DFT results

DD-r2SCAN run on α-Al2O3, substitutional P impurity at the Al site, overall spin moment 1 μB when the defect charge is +1, 0 μB when it is 0 (remark: one charge is never the lowest (negative U)) finished: transition level ε(+1/0) measured from the VBM = 5.55 eV, transition level ε(+1/0) measured down from the CBM = 4.60 eV
HSE06 hybrid DFT run on 4H-SiC [P63mc], Hg on Si's site, on the hexagonal site of Si, net spin 1 μB at charge -1 and 0 μB at charge -2 finished: transition level ε(−1/−2) measured from the VBM = 1.54 eV, transition level ε(−1/−2) measured down from the CBM = 1.60 eV
rev-vdW-DF2 run on single N-for-Se substitution in a freestanding 2H-WSe2 monolayer strained in plane to ε_xx = ε_yy = +4% (remark: such values missed their lab check) finished: transition level ε(+1/0) measured from the VBM = -0.05 eV, transition level ε(+1/0) measured down from the CBM = 1.14 eV, charge-state transition energy E(+1/0) on the absolute vacuum scale = -5.47 eV, transition level ε(0/−1) measured from the VBM = 0.74 eV, transition level ε(0/−1) measured down from the CBM = 0.35 eV, charge-state transition energy E(0/-1) on the absolute vacuum scale = -4.68 eV
r2SCAN meta-GGA run on w-AlN, substitutional Au impurity at the Al site, global-minimum configuration found for each charge state (remark: not checked against measurements) finished: transition level ε(0/−1) measured from the VBM = 1.59 eV, pressure coefficient of the energy separation from the VBM up to the (0/-1) level = 6 meV/GPa, pressure coefficient of the (0/-1) transition level relative to the conduction band, as depth below the CBM = 36 meV/GPa
HSE06 hybrid DFT run on rutile O2Ti [P42/mnm], Ru interstitial (remark: a lower state may be missing; less sure for a partly filled d or f shell; an unsure finite-size correction; the host's gap is unsure; this method missed its lab check) finished: transition level ε(+6/+5) measured from the VBM = 0.46 eV, transition level ε(+6/+5) measured down from the CBM = 2.95 eV
G₀W₀@r2SCAN + r2SCAN relaxation energies run on zinc blende SeZn, substitutional P impurity at the Zn site (remark: a charge may not be stable; an unsure finite-size correction; the host's gap may be too narrow; not converged with the cell's size; not checked against measurements) finished: transition level ε(+3/+2) measured from the VBM = 0.40 eV
rev-vdW-DF2 run on adsorbed K atom (K_ad) on free-standing monolayer 1T-SnS2 (remark: a shallow level, mostly set by the cell's size; depends on the cell's size; such values missed their lab check) finished: transition level ε(+1/0) measured from the VBM = 1.13 eV, transition level ε(+1/0) measured down from the CBM = 0.35 eV, charge-state transition energy E(+1/0) on the absolute vacuum scale = -5.81 eV
r2SCAN with HSE06 band edges + a polaron self-interaction correction run on InAl7N8 [Cm], Gd on In's site, an ordered alloy (remark: the host's gap may be too narrow; 4f levels left out) finished: transition level ε(+1/0) measured from the VBM = 0.67 eV, transition level ε(+1/0) measured down from the CBM = 3.86 eV